Simulation summary

crystal; symmetry; method; incompressibility [GPa]
Mg3WN4; Pmn21, #31; r2SCAN+rVV10; 135
CsTaW8Se6S12; P63/mmc, #194; r2SCAN+rVV10; 31
Cd6Te5S; Cm, #8; r2SCAN+rVV10; 45
Gd2Pd2O7; P21, #4; r2SCAN; 168
Be2GaPN4; I-42m; r2SCAN; 229
W7OsC8; P-6m2, #187; r2SCAN; 408
Os4ZnAl6Si; P4mm, #99; r2SCAN; 209
Y5TaWO12; C2, #5; r2SCAN; 168
CaPb2O2Br2; C2/m, #12; r2SCAN; 23
Hf21TlC14Sb13N; R3; r2SCAN; 44
BaPbAl4O2(BO3)4; P-1, #2; r2SCAN; 50
Ba3AgCrN3; P63/m; r2SCAN; 38
ordered CoSb2.25As0.75; R-3, #148; r2SCAN+rVV10; 102
GeSiB5; C2; r2SCAN; 156
Hf8O13Se3; P1; r2SCAN; 140
Hf3TiGe7TcF32; P1, #1; r2SCAN+rVV10; 26